Computed values

crystal; case; functional; remark; result
interstitial H in amorphous In-Ga oxide (In:Ga = 2:1); 180-atom sample no. 5, Fermi level at the conduction band minimum, against ½H2; HSE06 (relaxed in HSE06); "a learned potential made the glass; the activation energy is too high, to judge by measurements"; sum of the lowest formation energy and the long-range migration barrier, charge +1 0.09 eV
O-site vacancy in 1:3 In:Zn amorphous oxide (cation atomic ratio); model 6 (153 atoms/cell), Fermi level at EC, reservoir ½O2; HSE06; "a learned potential made the glass; not checked against measurements; corrected for the glass's own relaxation"; sum of the lowest formation energy and the long-range migration barrier, charge +2 2.98 eV
an O vacancy in amorphous In-Ga-Zn oxide (In:Ga:Zn = 3:2:1); 174-atom sample no. 2, Fermi level at the conduction band minimum, against ½O2; DD-PBE0; "a learned potential made the glass; not checked against measurements; the highest saddle's energy is only estimated; corrected for the glass's own relaxation"; sum of the lowest formation energy and the long-range migration barrier, charge +2 3.81 eV
H at an interstitial site in amorphous In-Ga-Zn oxide (In:Ga:Zn = 2:1:3 at. ratio); model 7 (162 atoms/cell), Fermi level at EC, reservoir ½H2; HSE06; "a learned potential made the glass; the activation energy is too high, to judge by measurements"; sum of the lowest formation energy and the long-range migration barrier, charge +1 0.19 eV
O-site vacancy in 1:5 Ga:Zn amorphous oxide (cation atomic ratio); model 3 (150 atoms/cell), Fermi level at EC, reservoir ½O2; HISS; "a learned potential made the glass; not checked against measurements"; sum of the lowest formation energy and the long-range migration barrier, charge +2 5.86 eV
interstitial H in amorphous InGaZnO4; 168-atom sample no. 7, Fermi level at the conduction band minimum, against ½H2; r²SCAN; "a learned potential made the glass; the activation energy is too high, to judge by measurements"; sum of the lowest formation energy and the long-range migration barrier, charge +1 -0.01 eV
V_O in amorphous In-Ga-Zn-O (In:Ga:Zn = 2:1:2 at. ratio); model 4 (161 atoms/cell), Fermi level at EC, reservoir ½O2; HSE06; "a learned potential made the glass; not checked against measurements; corrected for the glass's own relaxation"; sum of the lowest formation energy and the long-range migration barrier, charge +2 3.11 eV
a-In-Ga-O (In:Ga = 1:2) containing an H_i defect; model 7 (180 atoms/cell), Fermi level at EC, reservoir ½H2; HSE06 (relaxed in HSE06); "a learned potential made the glass; the activation energy is too high, to judge by measurements"; sum of the lowest formation energy and the long-range migration barrier, charge +1 0.52 eV
H at an interstitial site in amorphous In-Ga-Zn oxide (In:Ga:Zn = 2:1:1 at. ratio); model 8 (171 atoms/cell), Fermi level at EC, reservoir ½H2; HSE06 (relaxed in HSE06); "a learned potential made the glass; the activation energy is too high, to judge by measurements"; sum of the lowest formation energy and the long-range migration barrier, charge +1 0.16 eV
V_O in amorphous In-Ga-Zn-O (In:Ga:Zn = 1:1:4 at. ratio); model 5 (156 atoms/cell), Fermi level at EC, reservoir ½O2; r²SCAN; "a learned potential made the glass; not checked against measurements; corrected for the glass's own relaxation"; sum of the lowest formation energy and the long-range migration barrier, charge +2 3.34 eV
a-Ga-Zn-O (Ga:Zn = 5:1) containing an H_i defect; model 8 (174 atoms/cell), Fermi level at EC, reservoir ½H2; DD-PBE0; "a learned potential made the glass; the activation energy is too high, to judge by measurements"; sum of the lowest formation energy and the long-range migration barrier, charge +1 1.78 eV
V_O in amorphous In-Ga-Zn-O (In:Ga:Zn = 3:1:1 at. ratio); model 5 (168 atoms/cell), Fermi level at EC, reservoir ½O2; HSE06 (relaxed in HSE06); "a learned potential made the glass; not checked against measurements; corrected for the glass's own relaxation"; sum of the lowest formation energy and the long-range migration barrier, charge +2 3.01 eV